Computed values

| Formula | Space group | System | Method | Result |
|---|---|---|---|---|
| LuTb(0001) slab | #187 | - | r²SCAN | adsorption energy of H by r2SCAN -1.149 eV; adsorption energy of CO by r2SCAN -3.25 eV; adsorption energy of H less that of CO by r2SCAN 2.10 eV |
| Au8Zn2Sb | R-3c | (10-14) surface, slab: large | r²SCAN | adsorption energy of H by r2SCAN -0.08 eV; adsorption energy of OOH by r2SCAN 3.577 eV; adsorption energy of H less that of OOH by r2SCAN -3.66 eV |
| Pd5CaGe2(103) slab | #71 | - | r²SCAN | adsorption energy of H by r2SCAN -0.49 eV; adsorption energy of S by r2SCAN -1.331 eV; adsorption energy of H less that of S by r2SCAN 0.84 eV |
| Pd2Ca3AsP2(001) slab | #63 | - | r²SCAN | adsorption energy of H by r2SCAN -0.57 eV; adsorption energy of CO by r2SCAN -1.52 eV; adsorption energy of H less that of CO by r2SCAN 0.95 eV |